WCuAl [Imma, #74] by EAM (force field) → volume 14.6 Å³ per atom
Ba2UNiO6 [Fm-3m] by LMBJ → net magnetic moment 0.20 μB per atom
ordered CdSe₀.₂₅Te₀.₂₅S₀.₅ [Amm2, #38], under biaxial strain of -0.8% in the (100) plane by PBEsol+D3(BJ) → calculated smallest direct gap 0.299 eV
Ca2NiO3F [P4/nmm], on the lattice of Sr2NiO3F by DFT (r2SCAN) → density of states within about 0.4 eV of the Fermi level 0.246 states/eV per atom, spin polarisation near the Fermi level 34.52 %, largest spin moment on one atom 0.885 μB
Pb₂LiCuS₂F₂ [P4̄m2, #115] by hybrid DFT (HSE06) (remark: doubtful) → hole mass (harmonic mean over directions) 1.831 m_e
SrAu₂GeS₂Se₂ [P2₁2₁2, #18] by DFT (PBEsol) → mean electron effective mass 0.55 electron masses
Pb5SnS5Se [Pm], -2% uniaxial strain along [100] by DFT (PBEsol) → energy relative to the unstrained cell 2.054 meV/atom, uniaxial stress, positive in tension -1.205 GPa
Al6N5As [R3], -1% biaxial strain in the (0001) plane by rSCAN → mean electron effective mass 0.27 electron masses